Simulation summary

Formula & System & Theory & Remark & Net s spin on the atom (in its PAW sphere) [electrons] & Net p spin on the atom (in its PAW sphere) [electrons] & Net d spin on the atom (in its PAW sphere) [electrons] \\
\hline
amorphous In-Ga-Zn oxide (In:Ga:Zn = 1:3:6) & Ga atom (neighbours O at 1.78, 1.82 and 1.84 Å; nearest metal Ga at 2.62 Å; 5.09 Å from the defect) at an O vacancy (charge +1; the missing O was bonded to 1 Ga and 3 Zn; nearest metals Zn at 2.1 Å, Zn at 2.2 Å, Zn at 2.5 Å, Ga at 2.5 Å and Ga at 3.1 Å) & HSE06 on r2SCAN geometries & a learned potential made the glass; this form is never the stable one in HSE06 & 0.039 & 0.091 & 0.023 \\
a-InGaZnO (In:Ga:Zn = 1:4:1) & Zn atom (neighbours O at 1.86, 1.93 and 2.20 Å; nearest metal Ga at 2.62 Å; 1.65 Å from the defect) with the most spin in its sphere at an O vacancy (charge +1; the missing O was bonded to 1 Ga and 2 Zn; nearest metals Zn at 1.6 Å, Ga at 2.0 Å, Zn at 2.2 Å, Ga at 3.2 Å and In at 3.6 Å) & HSE06 on r2SCAN geometries & a learned potential made the glass; this form is never the stable one in HSE06 & 0.079 & 0.073 & 0.006 \\